Computed values

## Cs2ThBr8 (C2/m)
r2SCAN+rVV10 shifted to the HSE06 gap results
onset of direct absorption at 1 per μm: 3.80 eV
calculated onset above band gap: 0.55 eV
onset of direct absorption at 10 per μm: 3.83 eV
direct absorption at 589 nm: 0.00 per μm
efficiency of an ideal solar cell 0.5 μm thick by direct absorption: 0.5 %

## Ni2KRb2F7 (I4/mmm)
r2SCAN+U shifted to the HSE06 gap results
onset of direct absorption at 1 per μm: 6.49 eV
calculated onset above band gap: 0.23 eV
onset of direct absorption at 10 per μm: 6.65 eV
direct absorption at 589 nm: 0.00 per μm
efficiency of an ideal solar cell 0.5 μm thick by direct absorption: 0.0 %